Calculated properties

formula & case & method & remark & result \\
\hline
Si$_{0.5}$Ge$_{0.5}$(100)-2×1 with one H saturating the dangling bond of each dimer atom & etch step H2O2(g) → H2O (near the surface, with no covalent bond to it) + O (on the site's neighbour Ge and a further Ge), with the surface's Ge-Ge parted (the first reaction of H2O2 near the Si-Ge back bond of (*Ge)(*GeH)(*Si)SiH), near the site: one Ge that starts bonded to Si at 2.40, Ge at 2.43, Ge at 2.45 and Ge at 2.45 Å, 1.22 nm² cell & r²SCAN+rVV10 & not checked against measurements; one random arrangement of the alloy & energy of adsorption before reaction (negative = favourable) -0.32 eV \\
C interstitial (C_i) near the interface, nitrided SiO$_{2}$ on 4H-SiC polar faces & 0.6 Å into the amorphous SiO2 from interface 2, the C face, (000-1), of 4H-SiC against nitrided SiO2, bonded to 1 C + 1 O at charge +2, bonded to 1 C + 1 O + 1 Si at charge -2 & TASK & one site in one model; shallow levels aren't counted; includes a wider rearrangement of the stack & q(E$_{F}$ = E$_{VBM}$), 4H-SiC 2 e; stable charge state for E$_{F}$ at the 4H-SiC conduction band minimum 0.00 e \\
indium gallium oxide (amorphous, 2 In per 1 Ga) & O atom (bonded to 1 In and 3 Ga; 2.74 Å from the defect) at an O vacancy holding one H (charge +1; as H on metal; the missing O was bonded to 1 In and 2 Ga; nearest metals Ga at 1.9 Å, Ga at 2.5 Å, In at 2.6 Å, In at 2.9 Å and Ga at 3.6 Å) & r²SCAN & such values missed their lab check; a learned potential made the glass & ¹⁷O quadrupole coupling C_Q (eQV_zz/h) 1.97 MHz; EFG asymmetry parameter η 0.34 \\
wurtzite ZnO with Ga on 4.17% of the cation sites and compensating vacancies on 2.08% of the cation sites & stress-free, one quasi-random Zn45Ga2O48 cell & HSE06 on r²SCAN+rVV10 geometries & this method missed its lab check & theoretical electronic band gap (counting any defect levels) 2.4 eV \\